## amorphous HfO2 with 6.7 F per nm², reaction F* + MoO2Cl2 → MoO2FCl2* (bound by one of its O in the place of that F), 1.19 nm² cell, gas at 10 Pa
transition-state theory on ωB97M-V//r²SCAN+rVV10 results
remark: r2SCAN+rVV10 missed its lab check on sticking probabilities; a lower path may exist; includes a rearrangement of the surface; one patch of a glass that a learned potential made; the slab has a lower form; with estimated vibrations
log10 of the rate constant of the reaction from the adsorbed state in s⁻¹ (250 °C): 1.9

## pristine Ru(101̄0), reaction MoCl5 → MoCl4* + Cl* at a full inhibitor layer of aniline (bound by aniline → C6H6N* + ½ H2; 3.3 per nm²), 0.92 nm² supercell, gas pressure 10 Pa
transition-state theory on rev-vdW-DF2//r²SCAN+rVV10 results
remark: not checked against measurements; each molecule is taken to wait as the bound ion; its electronic state is in doubt; r2SCAN+rVV10's magnetism here may be an artefact; the adsorbed precursor is ionized, so this holds only at about one per cell; the inhibitors move aside, over an unknown barrier; with estimated vibrations
log10 of the rate constant of the reaction from the adsorbed state in s⁻¹ (400 °C): 3.2

## bare W(110), reaction Mo(C6H6)2 → C12H11Mo* + H* (by C-H scission) at a full inhibitor layer of acetylacetone (enol) (bound by Hacac → C5H7O2* + ½ H2; 2.7 per nm²), 1.48 nm² cell, gas at 10 Pa
transition-state theory on rev-vdW-DF2//r²SCAN+rVV10 results
remark: not checked against measurements; an unconfirmed saddle; the top may be a constrained point on the way into the layer; with estimated vibrations
log10 of the rate constant of the reaction from the adsorbed state in s⁻¹ (250 °C): -15.8

## bare Cu(111), reaction Ru(tmm)(CO)3 → Ru(tmm)(CO)2* + CO* (Ru(tmm)(CO)3 = tricarbonyl(trimethylenemethane)ruthenium) at a full inhibitor layer of octylphosphonic acid (bound by OctPO3H2 → PC8H18O3* + ½ H2; 5.4 per nm²), less one molecule per cell,, 1.48 nm² cell, gas at 10 Pa
transition-state theory on rev-vdW-DF2//r²SCAN+rVV10 results
remark: not checked against measurements; a structure isn't fully relaxed; a surface atom is drawn up, over an unknown barrier; from a constrained structure, not a true saddle; the inhibitors move aside, over an unknown barrier; the reference layer relaxed to a lower form; with estimated vibrations
log10 of the rate constant of the reaction from the adsorbed state in s⁻¹ (250 °C): -25.3

## amorphous SiO₂ surface with an OH density of 4.1 nm⁻², reaction Mo(MeCp)(CO)2(NO) → Mo(MeCp)(CO)(NO)* + CO (Mo(MeCp)(CO)2(NO) = dicarbonyl(methylcyclopentadienyl)(nitrosyl)molybdenum) at a full inhibitor layer of acetic acid (bound by AcOH + OH* → C2H3O2* + H2O; 3.4 per nm²), 1.45 nm² supercell, gas pressure 10 Pa
transition-state theory on HSE06-D3(BJ)//r²SCAN+rVV10 results
remark: not checked against measurements; an unconfirmed saddle; one patch of a glass that a learned potential made; the slab has a lower form; with estimated vibrations
log10 of the rate constant of the reaction from the adsorbed state in s⁻¹ (250 °C): -7.2

## clean (100) surface of TiN, reaction Mo(CO)6 → Mo(CO)5* + CO* at a full inhibitor layer of 1,2,4-triazole (bound by triazole → C2H2N3* + ½ H2; 5.6 per nm²), 1.78 nm² supercell, gas pressure 10 Pa
transition-state theory on optB88-vdW//r²SCAN+rVV10 results
remark: not checked against measurements; from a constrained structure, not a true saddle; its electronic state is in doubt; with estimated vibrations
log10 of the rate constant of the reaction from the adsorbed state in s⁻¹ (250 °C): -32.4